compound & space group & system & theory & remark & result \\
\hline
MgPb2Sn3Te6 & C2/m & Bi substituting for Sn (site 2 of 2), 16.7% Bi & PBEsol & - & average bond length at the dopant site (6 nearest neighbors) 3.155 Å; volumetric strain based on volume per atom 0.580 % \\
cubic BaFeO$_3$ & - & Cu$_{\mathrm{Fe}}$ center, 1/7 substitution & r2SCAN & doubtful & average bond length at the dopant site (6 nearest neighbors) 2.090 Å \\
Pb$_2$CdSnTe$_4$ & #10 & As$_{\mathrm{Te}}$ center (next to 1 Cd, 3 Pb and 2 Sn), doped with 4.17% arsenic & r2SCAN & - & average bond length at the dopant site (6 nearest neighbors) 2.962 Å \\
Föppl-structure LiO & - & Re$_{\mathrm{Li}}$ center (site 1 of 2), 1/16 substitution & HSE06 & - & average bond length at the dopant site (6 nearest neighbors) 1.886 Å; volumetric strain based on volume per atom 10.78 % \\
Pb$_4$Sn$_3$S$_6$Se & #8 & Au$_{\mathrm{Pb}}$ center (site 1 of 4), 1/12 substitution & r2SCAN & doubtful: the cells may differ in a second way, such as a distortion that only some of them made, so their differences needn't come from the stated change & average bond length at the dopant site (6 nearest neighbors) 2.907 Å \\
BaCu$_2$O$_2$ & #141 & Ti$_{\mathrm{Ba}}$ center, doped with 10% titanium & r2SCAN & - & average bond length at the dopant site (6 nearest neighbors) 2.107 Å; volumetric strain based on volume per atom -3.368 % \\
HfZrNb$_2$N$_4$ & #2 & O$_{\mathrm{N}}$ center (next to 1 Hf, 3 Nb and 2 Zr), 1/16 substitution & r2SCAN & doubtful: the cells may differ in a second way, such as a distortion that only some of them made, so their differences needn't come from the stated change & average bond length at the dopant site (6 nearest neighbors) 2.379 Å \\
Pb5SSe2Te2 & Cm & Na substituting for Pb (next to 2 S, 1 Se and 3 Te), 1 in 15 & r2SCAN & doubtful: the cells may differ in a second way, such as a distortion that only some of them made, so their differences needn't come from the stated change & average bond length at the dopant site (6 nearest neighbors) 3.142 Å; volumetric strain based on volume per atom -2.577 % \\
Pb$_4$Sn$_3$Se$_7$ & #12 & In$_{\mathrm{Pb}}$ center (site 2 of 2), 1/12 substitution & r2SCAN & doubtful: the k-mesh, or the interpolation on it, may be too coarse & average bond length at the dopant site (6 nearest neighbors) 2.956 Å \\
AuNi2MgN & P4/mmm, #123 & substitutional arsenic impurity at the nitrogen site (AsN), 25% As & r2SCAN & - & average bond length at the dopant site (6 nearest neighbors) 2.458 Å; volumetric strain based on volume per atom 10.18 % \\
NbMoN$_2$ & #194 & F$_{\mathrm{N}}$ center, doped with 25% fluorine & r2SCAN & doubtful: the result may have an error that comes from the set-up or the analysis & average bond length at the dopant site (6 nearest neighbors) 2.523 Å \\
PtPd4Se8 & R-3m & Mo substituting for Pd (site 1 of 2), 25% Mo & r2SCAN & doubtful: the cells may differ in a second way, such as a distortion that only some of them made, so their differences needn't come from the stated change & average bond length at the dopant site (6 nearest neighbors) 2.569 Å \\
Ca$_6$TaO$_8$ & #225 & Sb$_{\mathrm{Ca}}$ center, doped with 8.33% antimony & r2SCAN & doubtful: a label or description may not fit the structure that was computed & average bond length at the dopant site (6 nearest neighbors) 2.757 Å \\
FrCoF$_3$ & #194 & Cu$_{\mathrm{Co}}$ center, 1/6 substitution & r2SCAN & doubtful: the cell's symmetry or starting geometry may have kept it from a lower structure & average bond length at the dopant site (6 nearest neighbors) 2.096 Å \\
Hf$_3$Ti$_4$CN$_6$ & #160 & Sn$_{\mathrm{Ti}}$ center (site 3 of 4), doped with 25% tin & r2SCAN & - & average bond length at the dopant site (6 nearest neighbors) 2.987 Å; volumetric strain based on volume per atom 15.09 % \\
CaTiF5 & C2/c & Pb substituting for Ti, 16.7% Pb & r2SCAN & - & average bond length at the dopant site (6 nearest neighbors) 2.443 Å; volumetric strain based on volume per atom 1.474 % \\
KNbO$_3$ & #6 & As$_{\mathrm{Nb}}$ center, 1/8 substitution & PBEsol & - & average bond length at the dopant site (6 nearest neighbors) 1.922 Å; volumetric strain based on volume per atom -2.458 % \\
Bi2Te3-type In$_2$Te$_3$ & - & I$_{\mathrm{Te}}$ center (6-fold site), 1/21 substitution & r2SCAN+D3(BJ) & - & average bond length at the dopant site (6 nearest neighbors) 3.305 Å \\
Zr4P3S & R-3m & Hf substituting for Zr (next to 6 P), 1 in 16 & r2SCAN & - & average bond length at the dopant site (6 nearest neighbors) 2.621 Å \\
InSbF6 & C2/m & Pb substituting for In, 1 in 4 & r2SCAN & - & average bond length at the dopant site (6 nearest neighbors) 2.397 Å \\
Ti$_3$V$_3$C$_5$N & #123 & P$_{\mathrm{C}}$ center (site 3 of 3), 1/20 substitution & r2SCAN & doubtful & average bond length at the dopant site (6 nearest neighbors) 2.269 Å \\
PbSn$_2$HgTe$_4$ & #47 & Cu$_{\mathrm{Sn}}$ center, 1/8 substitution & r2SCAN & doubtful: the cells may differ in a second way, such as a distortion that only some of them made, so their differences needn't come from the stated change & average bond length at the dopant site (6 nearest neighbors) 3.111 Å \\
rhombohedral LaAlO$_3$ & - & C$_{\mathrm{Al}}$ center, 1/8 substitution & r2SCAN & doubtful: a label or description may not fit the structure that was computed & average bond length at the dopant site (6 nearest neighbors) 2.081 Å \\
KBi$_2$SbO$_6$ & #146 & P$_{\mathrm{Sb}}$ center, 1/4 substitution & HSE06 & - & average bond length at the dopant site (6 nearest neighbors) 1.751 Å \\